First-principles data

HISS run on interstitial H near the interface of SiO2 on Si(001) under 1.5% biaxial compression, 5.7 Å into the amorphous SiO2 from interface 1, bonded to 1 O at charge +1, bonded to 1 Si at charge -1 (remark: one site in one model; the same calculation in HSE06 missed its lab check) finished: thermodynamic transition level ε(+1/-1) relative to the Si valence band maximum = 1.11 eV